Calculated properties

When rhombohedral ordered AlP0.6As0.2Sb0.2 (No. 160) is calculated with HSE, the computed direct gap E_g,dir is 1.433 eV.

We ran r2SCAN+rVV10 on the tetragonal Cr4V5(110) surface (No. 139) (12.3 Å slab) and found that its electronic density of states near the Fermi level (within about 0.2 eV) is 1.001 states/eV per atom.